Formula & Space group & System & Functional & Remark & Result \\
\hline
wurtzite ZnO & P63mc & As on O's site, charge -1, no free-carrier scattering, 1e20 defects/cm³ & PBEsol (partly with r2SCAN force constants) + T-matrix and Boltzmann transport & the same calculation in r2SCAN missed its lab check on dopants that give free carriers & average phonon-defect scattering rate at 1.5 THz due to the mass difference only 0.92 ns⁻¹; average phonon-defect scattering rate at 2 THz due to the mass difference only 3.8 ns⁻¹; average phonon-defect scattering rate at 3 THz due to the mass difference only 13 ns⁻¹; average phonon-defect scattering rate at 4 THz due to the mass difference only 7.5 ns⁻¹ \\
ZnInGaO$_4$ & R3m & $\mathrm{Ge_{Zn}}$, ordered model, charge +2, no free-carrier scattering, 1e20 defects/cm³ & r2SCAN + T-matrix and Boltzmann transport & this method missed its lab check on dopants that give free carriers; the real, disordered material conducts heat much less well & average phonon-defect scattering rate at 0.5 THz due to the mass difference only 6.4e-05 ns⁻¹; average phonon-defect scattering rate at 1 THz due to the mass difference only 0.0011 ns⁻¹; average phonon-defect scattering rate at 1.5 THz due to the mass difference only 0.0066 ns⁻¹; average phonon-defect scattering rate at 2 THz due to the mass difference only 0.030 ns⁻¹; average phonon-defect scattering rate at 3 THz due to the mass difference only 0.48 ns⁻¹; average phonon-defect scattering rate at 4 THz due to the mass difference only 1.8 ns⁻¹ \\
4H-SiC & P63mc & Y on C's site, 4H polytype, quasi-cubic (k) C site, charge +2, 1 unpaired electron, Y relaxed off the site, no free-carrier scattering, 1e20 defects/cm³ & r2SCAN + T-matrix and Boltzmann transport & this method missed its lab check on dopants that give free carriers; leaves out scattering by the defect's spin or reorientation & average phonon-defect scattering rate at 2 THz due to the mass difference only 0.64 ns⁻¹; average phonon-defect scattering rate at 3 THz due to the mass difference only 4.4 ns⁻¹; average phonon-defect scattering rate at 4 THz due to the mass difference only 24 ns⁻¹; average phonon-defect scattering rate at 6 THz due to the mass difference only 340 ns⁻¹; average phonon-defect scattering rate at 8 THz due to the mass difference only 100 ns⁻¹; average phonon-defect scattering rate at 12 THz due to the mass difference only 70 ns⁻¹ \\
α-GaN & - & $\mathrm{Ag_{Ga}}$, charge -2, no free-carrier scattering, 1e20 defects/cm³ & r2SCAN + T-matrix and Boltzmann transport & this method missed its lab check on dopants that give free carriers & average phonon-defect scattering rate at 1 THz due to the mass difference only 0.014 ns⁻¹; average phonon-defect scattering rate at 1.5 THz due to the mass difference only 0.079 ns⁻¹; average phonon-defect scattering rate at 2 THz due to the mass difference only 0.29 ns⁻¹; average phonon-defect scattering rate at 3 THz due to the mass difference only 2.5 ns⁻¹; average phonon-defect scattering rate at 4 THz due to the mass difference only 21 ns⁻¹; average phonon-defect scattering rate at 6 THz due to the mass difference only 17 ns⁻¹ \\
wurtzite AlN & - & $\mathrm{La_{Al}}$, neutral, 1e20 defects/cm³ & r2SCAN + T-matrix and Boltzmann transport & this method missed its lab check & average phonon-defect scattering rate at 2 THz due to the mass difference only 3.0 ns⁻¹; average phonon-defect scattering rate at 3 THz due to the mass difference only 32 ns⁻¹; average phonon-defect scattering rate at 4 THz due to the mass difference only 320 ns⁻¹; average phonon-defect scattering rate at 6 THz due to the mass difference only 120 ns⁻¹; average phonon-defect scattering rate at 8 THz due to the mass difference only 58 ns⁻¹; average phonon-defect scattering rate at 12 THz due to the mass difference only 72 ns⁻¹ \\
wurtzite BeO & - & $\mathrm{S_{O}}$, neutral, 1e20 defects/cm³ & HSE06 (partly with r2SCAN force constants) + T-matrix and Boltzmann transport & the same calculation in r2SCAN missed its lab check & average phonon-defect scattering rate at 3 THz due to the mass difference only 0.16 ns⁻¹; average phonon-defect scattering rate at 4 THz due to the mass difference only 0.58 ns⁻¹; average phonon-defect scattering rate at 6 THz due to the mass difference only 4.2 ns⁻¹; average phonon-defect scattering rate at 8 THz due to the mass difference only 24 ns⁻¹; average phonon-defect scattering rate at 12 THz due to the mass difference only 42 ns⁻¹; average phonon-defect scattering rate at 16 THz due to the mass difference only 44 ns⁻¹ \\
beta-Si$_3$N$_4$ & P6$_3$/m & $\mathrm{B_{N}}$, 2c (on the threefold axis) N site, neutral, B relaxed off the site, 1e20 defects/cm³ & r2SCAN + T-matrix and Boltzmann transport & this method missed its lab check; this method makes the pure crystal's conductivity far too high & average phonon-defect scattering rate at 2 THz due to the mass difference only 0.0016 ns⁻¹; average phonon-defect scattering rate at 3 THz due to the mass difference only 0.011 ns⁻¹; average phonon-defect scattering rate at 4 THz due to the mass difference only 0.022 ns⁻¹; average phonon-defect scattering rate at 6 THz due to the mass difference only 0.16 ns⁻¹; average phonon-defect scattering rate at 8 THz due to the mass difference only 0.83 ns⁻¹; average phonon-defect scattering rate at 12 THz due to the mass difference only 5.5 ns⁻¹ \\
zinc blende GaAs & - & $\mathrm{Ni_{Ga}}$, charge -1, 2 unpaired electrons, no free-carrier scattering, 1e20 defects/cm³ & PBEsol (partly with r2SCAN force constants) + T-matrix and Boltzmann transport & the same calculation in r2SCAN missed its lab check on dopants that give free carriers; leaves out scattering by the defect's spin or reorientation; from a small supercell, whose images affect the defect strongly; sensitive to a small gap between the defect's levels & average phonon-defect scattering rate at 0.5 THz due to the mass difference only 0.00034 ns⁻¹; average phonon-defect scattering rate at 1 THz due to the mass difference only 0.0070 ns⁻¹; average phonon-defect scattering rate at 1.5 THz due to the mass difference only 0.065 ns⁻¹; average phonon-defect scattering rate at 2 THz due to the mass difference only 0.53 ns⁻¹; average phonon-defect scattering rate at 3 THz due to the mass difference only 1.4 ns⁻¹; average phonon-defect scattering rate at 4 THz due to the mass difference only 0.22 ns⁻¹ \\
zinc blende AlP & F-43m & $\mathrm{Si_{P}}$, charge -1, no free-carrier scattering, 1e20 defects/cm³ & PBEsol (partly with r2SCAN force constants) + T-matrix and Boltzmann transport & the same calculation in r2SCAN missed its lab check on dopants that give free carriers; the change in the bonds probably reaches beyond the atoms calculated & average phonon-defect scattering rate at 1 THz due to the mass difference only 0.00048 ns⁻¹; average phonon-defect scattering rate at 1.5 THz due to the mass difference only 0.0027 ns⁻¹; average phonon-defect scattering rate at 2 THz due to the mass difference only 0.010 ns⁻¹; average phonon-defect scattering rate at 3 THz due to the mass difference only 0.11 ns⁻¹; average phonon-defect scattering rate at 4 THz due to the mass difference only 0.44 ns⁻¹; average phonon-defect scattering rate at 6 THz due to the mass difference only 0.49 ns⁻¹ \\
cubic diamond (C) & - & $\mathrm{Cr_{C}}$, neutral, 2 unpaired electrons, 1e20 defects/cm³ & HSE06 (partly with r2SCAN force constants) + T-matrix and Boltzmann transport & the same calculation in r2SCAN missed its lab check; leaves out scattering by the defect's spin or reorientation; from a small supercell, whose images affect the defect strongly & average phonon-defect scattering rate at 4 THz due to the mass difference only 0.55 ns⁻¹; average phonon-defect scattering rate at 6 THz due to the mass difference only 3.9 ns⁻¹; average phonon-defect scattering rate at 8 THz due to the mass difference only 22 ns⁻¹; average phonon-defect scattering rate at 12 THz due to the mass difference only 350 ns⁻¹; average phonon-defect scattering rate at 16 THz due to the mass difference only 100 ns⁻¹; average phonon-defect scattering rate at 24 THz due to the mass difference only 73 ns⁻¹ \\
corundum (Al$_2$O$_3$) & - & $\mathrm{S_{O}}$, neutral, 1e20 defects/cm³ & HSE06 (partly with r2SCAN force constants) + T-matrix and Boltzmann transport & the same calculation in r2SCAN missed its lab check & average phonon-defect scattering rate at 2 THz due to the mass difference only 0.026 ns⁻¹; average phonon-defect scattering rate at 3 THz due to the mass difference only 0.14 ns⁻¹; average phonon-defect scattering rate at 4 THz due to the mass difference only 0.50 ns⁻¹; average phonon-defect scattering rate at 6 THz due to the mass difference only 3.9 ns⁻¹; average phonon-defect scattering rate at 8 THz due to the mass difference only 14 ns⁻¹; average phonon-defect scattering rate at 12 THz due to the mass difference only 27 ns⁻¹ \\
zinc blende Ge$_{0.5}$Si$_{0.5}$ & - & $\mathrm{Zn_{Ge}}$, ordered model, charge -2, no free-carrier scattering, 1e20 defects/cm³ & PBEsol (partly with r2SCAN force constants) + T-matrix and Boltzmann transport & the same calculation in r2SCAN missed its lab check on dopants that give free carriers; the real, disordered material conducts heat much less well & average phonon-defect scattering rate at 0.5 THz due to the mass difference only 0.00012 ns⁻¹; average phonon-defect scattering rate at 1 THz due to the mass difference only 0.0021 ns⁻¹; average phonon-defect scattering rate at 1.5 THz due to the mass difference only 0.013 ns⁻¹; average phonon-defect scattering rate at 2 THz due to the mass difference only 0.071 ns⁻¹; average phonon-defect scattering rate at 3 THz due to the mass difference only 1.0 ns⁻¹; average phonon-defect scattering rate at 4 THz due to the mass difference only 1.2 ns⁻¹ \\
zinc blende InAs & - & $\mathrm{Si_{As}}$, charge -1, no free-carrier scattering, 1e20 defects/cm³ & r2SCAN + T-matrix and Boltzmann transport & this method missed its lab check on dopants that give free carriers; the host's gap nearly or wholly closes in this functional & average phonon-defect scattering rate at 0.5 THz due to the mass difference only 0.010 ns⁻¹; average phonon-defect scattering rate at 1 THz due to the mass difference only 0.22 ns⁻¹; average phonon-defect scattering rate at 1.5 THz due to the mass difference only 2.7 ns⁻¹; average phonon-defect scattering rate at 2 THz due to the mass difference only 4.4 ns⁻¹ \\
beta-Ga2O3 & C2/m & Fe on Ga's site, octahedral Ga site, charge +2, 3 unpaired electrons, no free-carrier scattering, 1e20 defects/cm³ & HSE06 (partly with r2SCAN force constants) + T-matrix and Boltzmann transport & the same calculation in r2SCAN missed its lab check on dopants that give free carriers; leaves out scattering by the defect's spin or reorientation; the change in the bonds probably reaches beyond the atoms calculated; the longest shear waves are probably too slow & average phonon-defect scattering rate at 1 THz due to the mass difference only 0.0031 ns⁻¹ \\
zinc blende BP & - & $\mathrm{Si_{B}}$, charge +1, no free-carrier scattering, 1e20 defects/cm³ & HSE06 (partly with r2SCAN force constants) + T-matrix and Boltzmann transport & the same calculation in r2SCAN missed its lab check on dopants that give free carriers & average phonon-defect scattering rate at 1.5 THz due to the mass difference only 0.011 ns⁻¹; average phonon-defect scattering rate at 2 THz due to the mass difference only 0.035 ns⁻¹; average phonon-defect scattering rate at 3 THz due to the mass difference only 0.20 ns⁻¹; average phonon-defect scattering rate at 4 THz due to the mass difference only 0.77 ns⁻¹; average phonon-defect scattering rate at 6 THz due to the mass difference only 8.5 ns⁻¹; average phonon-defect scattering rate at 8 THz due to the mass difference only 27 ns⁻¹ \\
c-BAs & - & $\mathrm{Sb_{As}}$, neutral, 1e20 defects/cm³ & r2SCAN + T-matrix and Boltzmann transport & this method missed its lab check & average phonon-defect scattering rate at 1.5 THz due to the mass difference only 0.10 ns⁻¹; average phonon-defect scattering rate at 2 THz due to the mass difference only 0.37 ns⁻¹; average phonon-defect scattering rate at 3 THz due to the mass difference only 3.4 ns⁻¹; average phonon-defect scattering rate at 4 THz due to the mass difference only 31 ns⁻¹; average phonon-defect scattering rate at 6 THz due to the mass difference only 28 ns⁻¹; average phonon-defect scattering rate at 8 THz due to the mass difference only 27 ns⁻¹ \\
MgO & Fm-3m & H on O's site, charge +1, no free-carrier scattering, 1e20 defects/cm³ & HSE06 (partly with r2SCAN force constants) + T-matrix and Boltzmann transport & the same calculation in r2SCAN missed its lab check on dopants that give free carriers & average phonon-defect scattering rate at 2 THz due to the mass difference only 0.030 ns⁻¹; average phonon-defect scattering rate at 3 THz due to the mass difference only 0.14 ns⁻¹; average phonon-defect scattering rate at 4 THz due to the mass difference only 0.37 ns⁻¹; average phonon-defect scattering rate at 6 THz due to the mass difference only 1.2 ns⁻¹; average phonon-defect scattering rate at 8 THz due to the mass difference only 1.5 ns⁻¹; average phonon-defect scattering rate at 12 THz due to the mass difference only 16 ns⁻¹ \\
c-In$_2$O$_3$ & - & $\mathrm{Se_{O}}$, neutral, 1e20 defects/cm³ & r2SCAN + T-matrix and Boltzmann transport & this method missed its lab check & average phonon-defect scattering rate at 0.5 THz due to the mass difference only 0.0047 ns⁻¹; average phonon-defect scattering rate at 1 THz due to the mass difference only 0.077 ns⁻¹; average phonon-defect scattering rate at 1.5 THz due to the mass difference only 0.43 ns⁻¹; average phonon-defect scattering rate at 2 THz due to the mass difference only 1.6 ns⁻¹; average phonon-defect scattering rate at 3 THz due to the mass difference only 6.3 ns⁻¹; average phonon-defect scattering rate at 4 THz due to the mass difference only 10 ns⁻¹ \\
zinc blende GaP & F-43m & $\mathrm{W_{Ga}}$, charge -1, no free-carrier scattering, 1e20 defects/cm³ & HSE06 (partly with r2SCAN force constants) + T-matrix and Boltzmann transport & the same calculation in r2SCAN missed its lab check on dopants that give free carriers; from a small supercell, whose images affect the defect strongly & average phonon-defect scattering rate at 0.5 THz due to the mass difference only 0.025 ns⁻¹; average phonon-defect scattering rate at 1 THz due to the mass difference only 0.57 ns⁻¹; average phonon-defect scattering rate at 1.5 THz due to the mass difference only 6.1 ns⁻¹; average phonon-defect scattering rate at 2 THz due to the mass difference only 87 ns⁻¹; average phonon-defect scattering rate at 3 THz due to the mass difference only 42 ns⁻¹ \\
cubic InP & F-43m & $\mathrm{Nb_{In}}$, charge +2, no free-carrier scattering, 1e20 defects/cm³ & PBEsol (partly with r2SCAN force constants) + T-matrix and Boltzmann transport & the same calculation in r2SCAN missed its lab check on dopants that give free carriers; from a small supercell, whose images affect the defect strongly & average phonon-defect scattering rate at 0.5 THz due to the mass difference only 0.0022 ns⁻¹; average phonon-defect scattering rate at 1 THz due to the mass difference only 0.051 ns⁻¹; average phonon-defect scattering rate at 1.5 THz due to the mass difference only 0.64 ns⁻¹; average phonon-defect scattering rate at 2 THz due to the mass difference only 4.5 ns⁻¹; average phonon-defect scattering rate at 3 THz due to the mass difference only 1.2 ns⁻¹ \\
zinc-blende AlAs & F-43m & Be on Al's site, charge -1, no free-carrier scattering, 1e20 defects/cm³ & r2SCAN + T-matrix and Boltzmann transport & this method missed its lab check on dopants that give free carriers & average phonon-defect scattering rate at 0.5 THz due to the mass difference only 0.00089 ns⁻¹; average phonon-defect scattering rate at 1 THz due to the mass difference only 0.015 ns⁻¹; average phonon-defect scattering rate at 1.5 THz due to the mass difference only 0.088 ns⁻¹; average phonon-defect scattering rate at 2 THz due to the mass difference only 0.36 ns⁻¹; average phonon-defect scattering rate at 3 THz due to the mass difference only 3.6 ns⁻¹; average phonon-defect scattering rate at 4 THz due to the mass difference only 5.5 ns⁻¹ \\